Calculated properties

[r2SCAN] a-InGaO (In:Ga = 3:1), O atom (neighbours Ga at 1.96 Å (which has 5 O), In at 2.22 Å (4 O), In at 2.25 Å (6 O), In at 2.27 Å (5 O); 2.55 Å from the defect) at an O vacancy holding one H (charge -1; as H on metal; the missing O was bonded to 3 In and 1 Ga; nearest metals In at 2.1 Å, In at 2.2 Å, Ga at 2.5 Å, In at 2.7 Å and In at 3.6 Å) (remark: not checked against measurements; a learned potential made the glass; it may ionize in a larger cell; metals trap two of the electrons, and in HSE06 such forms are almost never as stable as charge +1; without the cell's charged background, about 0.2 eV higher per unit of positive charge; with the core hole its sign may differ): initial-state O 1s core-level binding energy shift relative to the O average in the defect-free film = 0.57 eV, initial-state O 1s core-level binding energy shift relative to the same atom in the defect-free structure = 0.41 eV
[harmonic transition-state theory on optB88-vdW//rev-vdW-DF2] AlCl3(ads) → AlCl2(ads) + Cl(ads) on Al-terminated RuAl(100), CO-precovered at 11.2 nm⁻², supercell area of 1.07 nm² (remark: the same calculation in rev-vdW-DF2 missed its lab check on clean surfaces' barriers; the saddle has no imaginary mode on a rigid slab; the layer rearranges into a higher form than its reference, and a lower one may exist; may be too fast, as any rise to the separated fragments isn't counted): log10 of the reactive sticking coefficient at 300 °C, neglecting site blocking by the layer = -18.9
[r2SCAN with semicore states] Ga2O3 in the amorphous state, O atom (bonded to 3 Ga at 1.79 to 2.19 Å), defect-free quenched configuration #7 (remark: such values missed their lab check; a learned potential made the glass; the sign means little, as η is near 1): ¹⁷O NMR quadrupolar coupling parameter C_Q = 4.31 MHz
[r2SCAN with a full core hole] amorphous In-Ga-Zn oxide (In:Ga:Zn = 5:1:6), O atom (neighbours Zn at 1.90 Å (which has 4 O), Zn at 1.90 Å (4 O), Zn at 2.00 Å (4 O), Zn at 2.05 Å (4 O)), defect-free, quenched sample 6, 1 eV broadening, energy scale calibrated to ZnO's measured peak (remark: not checked against measurements; a learned potential made the glass): O K-edge XANES peak height (absolute cross section, peak 1 of 4) = 1.03 Mb, O K-edge XAS peak cross-section (peak 2 of 4) = 0.96 Mb, O K-edge XANES peak cross-section (peak 3 of 4) = 0.45 Mb, O K-edge NEXAFS peak height (absolute cross section, 4th of 4 peaks) = 0.47 Mb
[HSE06 on r2SCAN+rVV10 geometries] polar o-ZrO2 co-doped with cation-site Y (3.12%) and anion-site H (1.56%), zero pressure, single Zr31YO63H SQS realization, uniform (no nucleation or domain walls) switching through the tetragonal phase (remark: not checked against measurements): polarization reversal barrier = 39.1 meV per formula unit
[binary-encounter-Bethe (BEB) theory on G0W0 levels//ωB97X-D3(BJ)] gaseous InCl3(OMe2), name: trichloro(dimethyl ether)indium (remark: not checked against measurements): E(σ_max) for electron-impact ionization = 75 eV
[optB88-vdW//rev-vdW-DF2] the reaction CH3C(O)CC(CH3)O* → CH3CCC(CH3)O* + O* on Co/Si-terminated CoSi2(110) (remark: not checked against measurements; the surface itself rearranges): reaction energy E_rxn, non-interacting separate adsorbates = -1.01 eV
[one-shot HSE06 on r2SCAN+rVV10 orbitals and geometries] substrate-free (0001) slab of 4 cation planes cut from hexagonal La2O3 (space group P-3m1), NH for O, 3 per face per 53 Å² cell, 2×2 periodicity, orientation indexed to a = 3.9 Å, b = 3.9 Å, c = 6.1 Å (remark: not checked against measurements; sensitive to the arrangement of H): ionization energy shift with respect to the bare film (referenced to the bulk band edge, average of both faces) = -0.22 eV
[DD-PBE0 on HSE06 geometries] monoclinic zirconia, Ga incorporated on the Zr sublattice next to Ta incorporated on the Zr sublattice, charge +1, spin 1/2, about C1 symmetry, nucleus: Zr with 7 O at 2.04 to 2.30 Å, 2.3 Å from the atom with the most spin (remark: a lower, rearranged state exists; the isotropic part is numerically unsure by about 3 MHz; the isotropic part lacks core polarization): ⁹¹Zr Fermi contact term A_iso = 9.02 MHz
[PBEsol] polar Pca2₁ phase of HfO2 with 12.5 cat.% Cr and compensating vacancies on 3.12% of O sites, zero pressure, single Hf28Cr4O62 SQS realization, uniform (no nucleation or domain walls) switching through the tetragonal phase (remark: not checked against measurements; the tetragonal structure is distorted): polarization reversal barrier = 102.0 meV per formula unit, energy offset of the reversed-polarization state from the starting state, without dopant migration = 42.5 meV per formula unit, switched charge density along c divided by two (P_s) = 40.4 μC/cm2
[rev-vdW-DF2] reaction Ru(acac)2(CO)2* → Ru(acac)(CO)2* + acac* on Ru(10-15) precovered with 1.2 acac per nm², 1.69 nm² cell, acac: acetylacetonate (remark: this method missed its lab check on clean surfaces' barriers; the clean surface was searched harder than the layer; DFT didn't follow the whole path; it binds differently on the clean surface; the clean surface's value is doubtful): coverage-induced shift of the transition-state energy from its clean-surface value, both relative to the gas phase = 1.01 eV
[DD-RSH-CAM] HfZrO4 (Cmmm), Pd on Zr's site (remark: a charge may not be stable): spectral width of the emission at T = 300 K (e⁻ capture, initial q = -1) = 0.83 eV